Task: estimate the r²SCAN result for SnIn2ZnN4 [I-42m, No. 121].
Answer: cell volume per atom 14.5 Å³ per atom

Task: estimate the r2SCAN+rVV10 result for MnBiTe2I [R3m, No. 160].
Answer: cell volume per atom 32.7 Å³ per atom

Task: estimate the r²SCAN result for Cu3Te2 [P-42_1m, No. 113].
Answer: cell volume per atom 20.4 Å³ per atom

Task: estimate the r²SCAN result for PaYBa2O6 [Fm-3m, No. 225].
Answer: cell volume per atom 17.0 Å³ per atom